First-principles data

Calculations on TiHf3C4 (space group Pm-3m, #221) with optB88-vdW (remark: doubtful: it includes the strain energy of another functional's geometry) yield a mixing enthalpy with respect to Fm-3m TiC and Fm-3m HfC of 41.29 meV/atom.